DFT results

r²SCAN gives AuAgCu$_2$ (Cm) a calculated band gap E$_g$ of 0.00 eV.
r2SCAN+rVV10 gives C$_{14}$H$_{10}$F$_2$O$_4$S$_2$ (P-1) a calculated band gap E$_g$ of 2.53 eV.